compound; space group; system; theory; lattice thermal conductivity [W/(m K)]; isotopically pure lattice thermal conductivity [W/(m K)]; lattice thermal conductivity in 100 nm grains [W/(m K)]; lattice thermal diffusivity [mm²/s]; isochoric heat capacity [MJ/(m³ K)]; heat capacity weighted anharmonic linewidth percent of frequency
Ga₂O₄V; Imma; T = 600 K; r2SCAN+U; 10; 10; 6.6; 2.8; 3.67; 2.5